First-principles data

Compound	Space group	Theory	V/N [Å³/atom]
trigonal HfMoSe₃Te	P3m1, No. 156	optB88-vdW	25